DFT results

| compound | space group | system | theory | surface energy per unit area [J/m^2] |
|---|---|---|---|---|
| orthorhombic Ga3AsSb2(100) slab | Imm2, #44 | 6.4 Å thin film | PET-MAD-S 1.6 (machine-learned potential) | 0.61 |